First-principles data

Task: estimate the DFT (r2SCAN) result for ordered Ga0.25Al0.75As0.75Sb0.25 (space group Pmm2, no. 25).
Answer: harmonic mean of the directional hole effective masses 0.218 m_0

Task: estimate the hybrid DFT (HSE06) result for InGa2BP4 (space group R3m, no. 160).
Answer: E_f -0.19 eV/atom

Q: What does r2SCAN+D3(BJ) give for GaAl4BAs6 (space group Cm)?
A: The electron effective mass is 0.17 m_0.

Task: estimate the DFT (r2SCAN) result for NaAuF6 (space group R-3, no. 148).
Answer: calculated band gap E_g 2.63 eV

Q: What does LAK give for BaIrRhO6 (space group P312, no. 149) (+0.5% uniaxial strain parallel to [0001])?
A: The D(E) averaged from about 0.2 eV below to about 0.2 eV above E_F is 0.375 states/eV per atom.

Task: estimate the DFT (PBEsol) result for Cd2STe (space group R3m).
Answer: lowest optical phonon frequency at Γ (imaginary shown as negative) 22.95 cm⁻¹

Task: estimate the DFT-LDA result for ordered Cs0.25K0.25Rb0.5MgSb (space group I4mm, no. 107).
Answer: cell volume per atom 31.9 Å^3/atom

Task: estimate the optPBE-vdW result for LaNiAl4Ge2 (space group R-3m).
Answer: E_f -0.55 eV/atom

Q: What does MACE-MPA-0 (machine-learned potential) give for Gd3GaO (space group Pm-3m, no. 221) (-1.2% uniaxial strain parallel to [001]) (remark: not the ground state)?
A: The lowest optical phonon frequency at Γ (imaginary shown as negative) is 78.13 cm⁻¹.

Task: estimate the DFT (PBEsol) result for ordered In0.2Ga0.4Al0.4Sb (space group Imm2, no. 44).
Answer: E_f -0.10 eV/atom

Task: estimate the SevenNet-0 (machine-learned potential) result for Ba2CaH6 (space group P-3m1).
Answer: E_f -0.52 eV/atom

Task: estimate the DFT (r2SCAN) result for CGe12Si3 (space group P3m1).
Answer: theoretical density 4.801 g/cc, average nearest-neighbor distance 2.342 angstrom, lattice parameter along the a axis 3.891 angstrom, lattice parameter c 25.53 angstrom and average nearest-neighbor distance at the 4-coordinate C site 2.234 angstrom

Q: What does PET-OMAD-S (machine-learned potential) give for BAl4As4Sb (space group Imm2, no. 44)?
A: The E_f is -0.14 eV/atom.

Task: estimate the SCAN result for CsNaS (space group R-3m, no. 166).
Answer: calculated minimum direct band gap 2.518 eV

Task: estimate the DFT (PBEsol) result for Mg2BeHgZn2TeS5 (space group P1).
Answer: cell volume per atom 21.5 Å^3/atom

Q: What does DFT (r2SCAN) give for LaNiGe (space group I4_1md, no. 109) (same cell size and shape as LaIrGe)?
A: The out-of-plane (c-axis) ρλ product is 36.06 10⁻¹⁶ Ω m².